First-principles data

We ran MACE-MPA-0 (machine-learned potential) on monoclinic Ba2LaSbO6 (C2/m, no. 12) and found that its heat of formation is -2.78 eV per atom.

We ran SOGGA on trigonal Hf2Se3Te (P3m1, no. 156) (remark: doubtful: it includes the strain energy of another functional's geometry) and found that its heat of formation is -1.16 eV per atom.